## cubic indium oxide, B_In defect, C2-symmetric In site, neutral, B relaxed off the site, like an interstitial beside a vacancy
DFT (r2SCAN) results
minimum boron–oxygen separation within the combined coordination environment of B and its starting site: 1.39 Å
B–O stretching force constant for the nearest O among the neighbors of B and of its initial site: 18.8 eV/Å²
B–O distance for the 2nd to 3rd nearest O atoms among the neighbors of B and of its initial site: 1.42 Å
spring constant for stretching between boron and each of the 2nd through 3rd closest oxygen atoms adjacent to it or to its initial position: 16.2 eV/Å²
interatomic distance between B and the 4th nearest of the oxygen atoms neighboring it or its starting position: 3.09 Å
stretching constant k(B–O) for the 4th nearest O among atoms neighboring B or its starting site: -0.7 eV/Å²